DFT results

| crystal | space group | system | theory | remark | result |
|---|---|---|---|---|---|
| H-terminated Si(110) (one H per top-layer Si atom) | - | Mo atom (in Cl2HMoO2; bonded to 2 O, H and 2 Cl) of reacted MoO2Cl2 (turned into Cl2HMoO2 (with H from the slab, on Si)), surface coverage 0.80 nm⁻² | r²SCAN ΔSCF on r²SCAN+rVV10 geometries | its lab check passed, but had no case like this; its calibration, in a metal, may not carry over; other products may be lower; less sure, as electrons probably drifted into a level that the hole pulls down; less sure for a transition metal in a compound | core-level Mo 3d5/2 binding energy (from the vacuum level of the adsorbate-free surface, calibrated to one measured line) 235.66 eV |
| alpha-Al2O3 | R-3c | P on O's site, net spin 1 μB at charge +2 and 0 μB at charge +1, in a metastable form at charge +1 | DFT (r2SCAN) | one charge is never the lowest (negative U); such values missed their lab check | emission width at 0 K (electron capture at charge +2) 0.72 eV |
| isolated neutral As–Hf atom pair | - | different orbitals for different spins, lowest state found | scalar-relativistic ωB97M-V | unlike r2SCAN's | net number of unpaired spins (0.9 Å apart) 1 |
| AlCu | C2/m | Ni at the Cu position, Cu(4i) site with d_NN = 2.49 Å (to Al), cell angle β = 125° | DFT-PBEsol | not checked against measurements | formation energy relative to that of Ni's most stable site (extreme Cu-rich limit, where a native defect costs no energy) 0.05 eV; formation energy relative to that of Ni's most stable site (extreme Al-rich limit, where a native defect costs no energy) 0.05 eV; formation energy relative to that of Ni's most stable site (chemical potentials midway between their two extremes) 0.05 eV |
| the gas-phase dissociation VCl3I → VCl3 + I | - | - | PBE0-D3(BJ)//ωB97X-D3(BJ) | not checked against measurements | bond dissociation energy at 0 K 1.72 eV |
| bare Ru(0001) | - | reaction [C4H9S]* + HfCpCl3 → Cl* + [C4H9S]Hf(C5H5)Cl2 (HfCpCl3 = trichloro(cyclopentadienyl)hafnium) at a full inhibitor layer of butanethiol (bound by BuSH → C4H9S* + ½ H2; 5.7 per nm²), less one molecule per cell,, 1.57 nm² cell | optB88-vdW//r²SCAN+rVV10 | not checked against measurements | reaction energy (from the separated reactants to the separated products) 0.91 eV |
| CdI2-type hafnium disulfide | - | Si at the Hf position, atoms exchanged with reservoirs of the pure elements | rev-vdW-DF2 with HSE06 band edges | not checked against measurements | formation energy with Fermi level in mid gap 3.93 eV; most stable charge with Fermi level in mid gap 0.00 e |
| amorphous In-Ga-Zn-O (In:Ga:Zn = 1:3:6) | - | Zn atom (neighbours O at 1.94, 1.97, 1.99 and 2.02 Å; nearest metal Ga at 2.86 Å; 2.21 Å from the defect) at interstitial H (charge +1; as a hydroxyl; nearest metals Zn at 2.2 Å, Zn at 2.4 Å, Zn at 2.4 Å, Ga at 2.6 Å and Zn at 2.8 Å) | LAK ΔSCF on r²SCAN geometries | not checked against measurements; a learned potential made the glass; includes a lasting rearrangement of the glass; without the cell's charged background, about 0.2 eV higher per unit of positive charge | core-level Zn 2p binding-energy shift (relative to its element's mean in the defect-free film) 0.54 eV |